First-principles data

a parallel bilayer of HfS2 on ZrS2 in AbC BcA stacking, sites lettered from the bottom, anions in capitals, strained to a common lattice by r2SCAN+rVV10 (remark: not checked against measurements) -> ΔE relative to AbC AbC stacking 20.97 meV per unit cell, vertical distance between the nearest atomic planes of adjacent layers 3.147 Å, electrostatic potential of the top vacuum region relative to the bottom one 11.6 mV, interlayer shear mode (SM) frequency for rigid layers 11.9 1/cm, interlayer breathing mode frequency in the rigid-layer approximation 33.8 1/cm, interlayer electron transfer (bottom to top) -0.32 ×10¹² cm⁻²
parallel bilayer of PtSe2 on HfSe2 in AbC CaB stacking, sites lettered from the bottom, anions in capitals, strained to a common lattice by HSE06-D3(BJ) on r2SCAN+rVV10 geometries (remark: not checked against measurements; sensitive to the layer spacing, which this method didn't relax) -> ΔE relative to AbC AbC stacking 166.47 meV per unit cell
a parallel bilayer of PtS2 on HfS2 in AbC BcA stacking, sites lettered from the bottom, anions in capitals, strained to a common lattice by r2SCAN+rVV10 (remark: not checked against measurements) -> ΔE relative to AbC AbC stacking 19.08 meV per unit cell, vertical distance between the nearest atomic planes of adjacent layers 3.091 Å, electrostatic potential of the top vacuum region relative to the bottom one -29.7 mV, interlayer shear mode (SM) frequency for rigid layers 13.1 1/cm, interlayer breathing mode frequency in the rigid-layer approximation 30.1 1/cm, interlayer electron transfer (bottom to top) 1.02 ×10¹² cm⁻²
parallel bilayer of HfSe2 with its upper layer shifted 5/12 of the cell's long diagonal from AbC CaB stacking, sites lettered from the bottom, anions in capitals, AbC AbC is at 1/3 by r2SCAN+rVV10 (remark: not checked against measurements) -> ΔE relative to AbC AbC stacking 12.38 meV per unit cell, vertical distance between the nearest atomic planes of adjacent layers 3.195 Å
parallel bilayer SnS<sub>2</sub> with AbC BcA stacking, sites lettered from the bottom, anions in capitals by LDA (remark: not checked against measurements) -> ΔE relative to AbC AbC stacking 21.50 meV per unit cell, vertical distance between the nearest atomic planes of adjacent layers 2.899 Å, interlayer shear mode (SM) frequency for rigid layers 17.9 1/cm, interlayer breathing mode frequency in the rigid-layer approximation 32.8 1/cm
a parallel bilayer of PtSe2 on HfS2 midway between AbC AbC and AbC BcA stacking, sites lettered from the bottom, anions in capitals, strained to a common lattice by rev-vdW-DF2 (remark: not checked against measurements; sensitive to the choice of valence shells) -> ΔE relative to AbC AbC stacking 24.89 meV per unit cell, vertical distance between the nearest atomic planes of adjacent layers 3.123 Å
parallel heterobilayer of SnSe<sub>2</sub> on ZrSe<sub>2</sub> with AbC BcA stacking, sites lettered from the bottom, anions in capitals, strained to a common lattice by LDA (remark: not checked against measurements) -> ΔE relative to AbC AbC stacking 32.65 meV per unit cell, vertical distance between the nearest atomic planes of adjacent layers 2.943 Å, electrostatic potential of the top vacuum region relative to the bottom one -118.0 mV, interlayer shear mode (SM) frequency for rigid layers 11.2 1/cm, interlayer breathing mode frequency in the rigid-layer approximation 31.2 1/cm
parallel bilayer of HfS2 in AbC CaB stacking, sites lettered from the bottom, anions in capitals by rev-vdW-DF2 (remark: not checked against measurements; sensitive to the choice of valence shells) -> ΔE relative to AbC AbC stacking 74.18 meV per unit cell, vertical distance between the nearest atomic planes of adjacent layers 3.493 Å
parallel bilayer of SnS2 on ZrS2 in AbC CaB stacking, sites lettered from the bottom, anions in capitals, strained to a common lattice by HSE06-D3(BJ) on r2SCAN+rVV10 geometries (remark: not checked against measurements; sensitive to the layer spacing, which this method didn't relax) -> ΔE relative to AbC AbC stacking 115.15 meV per unit cell
parallel heterobilayer of PtSe<sub>2</sub> on ZrS<sub>2</sub> with AbC BcA stacking, sites lettered from the bottom, anions in capitals, strained to a common lattice by optB86b-vdW (remark: not checked against measurements; sensitive to the choice of valence shells) -> ΔE relative to AbC AbC stacking 24.43 meV per unit cell, vertical distance between the nearest atomic planes of adjacent layers 3.048 Å
parallel bilayer of SnSe2 with its upper layer shifted 5/6 of the cell's long diagonal from AbC CaB stacking, sites lettered from the bottom, anions in capitals, AbC AbC is at 1/3 by r2SCAN+rVV10 (remark: not checked against measurements) -> ΔE relative to AbC AbC stacking 59.32 meV per unit cell, vertical distance between the nearest atomic planes of adjacent layers 3.598 Å
parallel bilayer PtSe<sub>2</sub> with AbC BcA stacking, sites lettered from the bottom, anions in capitals by HSE06-D3(BJ) on r2SCAN+rVV10 geometries (remark: not checked against measurements; sensitive to the layer spacing, which this method didn't relax) -> ΔE relative to AbC AbC stacking 71.44 meV per unit cell
parallel bilayer of PtSe2 on SnS2 in AbC CaB stacking, sites lettered from the bottom, anions in capitals, strained to a common lattice by HSE06-D3(BJ) on r2SCAN+rVV10 geometries (remark: not checked against measurements; sensitive to the layer spacing, which this method didn't relax) -> ΔE relative to AbC AbC stacking 145.15 meV per unit cell
parallel heterobilayer of HfSe<sub>2</sub> on ZrSe<sub>2</sub> with AbC BcA stacking, sites lettered from the bottom, anions in capitals, strained to a common lattice by rev-vdW-DF2 (remark: not checked against measurements; sensitive to the choice of valence shells) -> ΔE relative to AbC AbC stacking 36.28 meV per unit cell, vertical distance between the nearest atomic planes of adjacent layers 3.176 Å
parallel bilayer of ZrSe2 with its upper layer shifted 1/6 of the cell's long diagonal from AbC CaB stacking, sites lettered from the bottom, anions in capitals, AbC AbC is at 1/3 by r2SCAN+rVV10 (remark: not checked against measurements) -> ΔE relative to AbC AbC stacking 55.04 meV per unit cell, vertical distance between the nearest atomic planes of adjacent layers 3.442 Å
parallel heterobilayer of SnS<sub>2</sub> on HfS<sub>2</sub> with AbC BcA stacking, sites lettered from the bottom, anions in capitals, strained to a common lattice by r2SCAN+rVV10 (remark: not checked against measurements) -> ΔE relative to AbC AbC stacking 11.06 meV per unit cell, vertical distance between the nearest atomic planes of adjacent layers 3.128 Å, electrostatic potential of the top vacuum region relative to the bottom one -47.5 mV, interlayer shear mode (SM) frequency for rigid layers 13.8 1/cm, interlayer breathing mode frequency in the rigid-layer approximation 31.3 1/cm, interlayer electron transfer (bottom to top) 1.40 ×10¹² cm⁻²
parallel heterobilayer of SnSe<sub>2</sub> on HfSe<sub>2</sub> with AbC BcA stacking, sites lettered from the bottom, anions in capitals, strained to a common lattice by LDA (remark: not checked against measurements) -> ΔE relative to AbC AbC stacking 27.20 meV per unit cell, vertical distance between the nearest atomic planes of adjacent layers 2.986 Å, electrostatic potential of the top vacuum region relative to the bottom one -128.6 mV, interlayer shear mode (SM) frequency for rigid layers 10.7 1/cm, interlayer breathing mode frequency in the rigid-layer approximation 28.1 1/cm